Simulation summary

With DFT-PBE, we obtain for BiPd in P21/c, monoclinic a shortest distance from Pd to another atom of 2.885 Å.